First-principles data

r²SCANh predicts that Ba2(SeO3)(SeO4) (space group P2_1/c) has a calculated smallest direct gap of 5.36 eV, a density of 4.88 g cm⁻³ and a formation energy ΔEcp relative to the most competing phases of 14 meV atom⁻¹.

HSE predicts that LaLuS3 (space group Cmcm) has a calculated smallest direct gap of 2.01 eV.

HSE predicts that Sc2ZrS5 (space group C2/m) has a calculated smallest direct gap of 2.22 eV.

HSE gives LiLu2NbO6 (space group Pmn21) a calculated smallest direct gap of 5.24 eV and a density of 7.08 g cm⁻³.

HSE gives NaBiTe2 (space group R-3m) a calculated smallest direct gap of 1.87 eV.

HSE gives La3CI5 (space group P-1) a calculated smallest direct gap of 0.67 eV and a calculated band gap including spin-orbit coupling of 0.54 eV.

r²SCAN+U gives MgFeMo2O8 (space group C2/m) a calculated smallest direct gap of 1.74 eV.

HSE gives K2CuTaS4 (space group Fddd) a calculated smallest direct gap of 3.50 eV.